First-principles data

Crystal, Space group, Case, Theory, Remark, Result
a shorted capacitor of polar (Pca21) Hf0.5Zr0.5O2 (001) between Si-ended CoSi2(001) electrodes, -, "8 cation planes thick, ordered alloy, fluorite-type CoSi2 strained to fit the film, abrupt single-domain model, polarization counted from cubic fluorite, with 1/2 O removed and 1/2 N added for each outermost cation at its top interface, at the bottom electrode", RPBE on r²SCAN+rVV10 geometries, the same calculation in r2SCAN+rVV10 missed its lab check; the electrode is strained by up to 5.1%; includes any change in the interface's bonding, change in the electron barrier on polarization switching (pointing away from the electrode minus toward it) 0.05 eV
H transfer to the surface (SiH2I2* → SiHI2* + H*) on the Si-terminated (112) slab of tetragonal MoSi2 with a preadsorbed F layer of 14.5 atoms nm⁻², -, cell cross-section 1.24 nm^2, r²SCAN+rVV10//rev-vdW-DF2, "the same calculation in rev-vdW-DF2 missed its lab check on clean surfaces' barriers; the surface itself rearranges; an adsorbed state may be short-lived; the layer has a lower arrangement that the search missed; the layer rearranges into a higher form than its reference, and a lower one may exist; may include a further rebuilding of the surface", activation barrier from the adsorbed reactant 1.22 eV
amorphous Ga-Zn mixed oxide with a molar Ga-to-Zn ratio of 1:2, -, "O atom (bonded to 1 Ga and 2 Zn; 2.69 Å from the defect) at interstitial H (charge -1; as H on metal; nearest metals Zn at 1.6 Å, Zn at 1.6 Å, Ga at 3.0 Å, Zn at 3.5 Å and Zn at 3.6 Å)", r2SCAN, "not checked against measurements; a learned potential made the glass; usually not the lowest form at this charge; includes a lasting rearrangement of the glass; without the cell's charged background, about 0.2 eV higher per unit of positive charge; with the core hole its sign may differ", initial-state O 1s binding-energy shift (relative to its element's mean in the defect-free film) -0.30 eV; initial-state O 1s binding-energy shift (relative to the same atom without the defect) 0.12 eV
scission of surface-bound SiI3OCH(CH3)2 into surface-bound CH3CH(CH3)O and SiI3 on the Si/Ti termination of Ti5Si3(0001), -, -, optB88-vdW//rev-vdW-DF2, the same calculation in rev-vdW-DF2 missed its lab check; the program warned about an electronic state; it probably has a faster way to split; further bonds break past the saddle, energy of the transition state relative to the gas-phase reactant -2.85 eV
threefold-coordinated Si atom (O_3≡Si•) near the interface of SiO2 on Si(001) (model 2), -, "2.6 Å into the amorphous SiO2 from interface 1, total charge +1, reaction: Si-H → bare Si + H on a nearby anion", HSE06, one path at one site in one model; this method missed its lab check, energy of the transition state relative to the neutral passivated site alone and a hole at the valence edge of Si 3.67 eV
amorphous In-Ga mixed oxide with a molar In-to-Ga ratio of 1:1, -, "Ga atom (bonded to 4 O at 1.86 to 1.96 Å), pristine structure from quench run 8", r2SCAN, such values missed their lab check; a learned potential made the glass, quadrupole coupling C_Q of ⁷¹Ga 19.4 MHz; field-gradient asymmetry η 0.83
"chlorine-doped GeO2 in the rutile (P42/mnm) structure (Cl on 3.12% of O sites, 2.2×10²¹ Cl atoms per cm³)", -, "neutral dopants arranged periodically, cell fixed to the undoped r2SCAN cell", r2SCAN, not checked against measurements, mean linear lattice strain if the cell were freed 1.415 %; lattice strain along c if the cell were freed 1.127 %; lattice strain perpendicular to c if the cell were freed 1.558 %; linear lattice strain per dopant density 6.32 Å³; theoretical change in the band gap from the dopants' lattice strain alone -0.559 eV
zinc blende ZnS, No. 216, "diffusion of Zn-site Be via Zn vacancies, path: the lowest for long-range travel, charge -2", r2SCAN, not checked against measurements, lowest principal value of the saddle's elastic dipole less the ground state's orientation average (positive if it expands the crystal) -0.1 eV; middle principal value of the saddle's elastic dipole less the ground state's orientation average (positive if it expands the crystal) 2.0 eV; highest principal value of the saddle's elastic dipole less the ground state's orientation average (positive if it expands the crystal) 6.1 eV
complex of GaClF2 with SnCl3F formed when GaF3 and SnCl4 exchange ligands in the gas phase, -, calculated as a singlet, ωB97X-D3(BJ), -, entropy at 298 K and 1 bar relative to the separated reactants -147.1 J/(mol K); F-Sn distance (additional bond between the two reactants) 2.18 Å; F-Sn Mayer bond order (additional bond between the two reactants) 0.37; total Hirshfeld charge on the first reactant's atoms -0.07 e
ordered In0.5Al0.5P, No. 115, As interstitial, DD-RSH-CAM, a lower state may be missing; this method missed its lab check, transition level above valence band (+1/0) 1.23 eV; transition level below conduction band (+1/0) 1.15 eV; transition level above valence band (0/-1) 1.61 eV; transition level below conduction band (0/-1) 0.77 eV
a-Al2O3 with 7.2 OH/nm², -, "etch step *Al + *OH + HI(g) → *Al-I + H2O(g) (HI turning OH into H2O), 1.11 nm^2 surface supercell", HSE06-D3(BJ)//r²SCAN+rVV10, "not checked against measurements; a better way to the gas may need less; a higher saddle may lie on the way; a lower path may exist; one patch of a glass that a learned potential made; other bonds change too; the saddle covers only a later part of the step; the surface is metastable, as it has a lower form", "overall barrier (largest rise from any state to a later one, desorption included) 0.55 eV"
AlN, -, "Li at the Al position, charge 0, spin 1, about Cs symmetry, nucleus: N with 4 Al at 1.89 Å, 2.9 Å from the atom with the most spin, mean of 5 alike", DD-PBE0 on HSE06 geometries, -, isotropic ¹⁴N hyperfine coupling a 1.51 MHz; axial ¹⁴N hyperfine coupling b (A∥ = a + 2b) 1.30 MHz; quadrupole coupling eQVzz/h of ¹⁴N 0.22 MHz; net spin on the atom (in its Voronoi cell) 0.044 electrons